DFT results

Calculations on an O vacancy with added H near the interface of amorphous Al2O3 on amorphous InGaZnO4 (2.5 Å into the amorphous InGaZnO4 from interface 2) with HSE06 hybrid DFT (remark: one site in one model; a nearby site is lower; a lower state of another sort isn't counted; a lower structure may be missing; the passivant doesn't stay bonded at the defect; binding against interstitial H probably comes from the glass's unlike sites, not an attraction; includes a wider rearrangement of the stack; its depth differs with its charge; not checked against measurements) yield a binding energy (positive if bound) relative to interstitial H 4.7 Å into the amorphous InGaZnO4 (Fermi level at mid-gap of amorphous InGaZnO4) of 0.56 eV.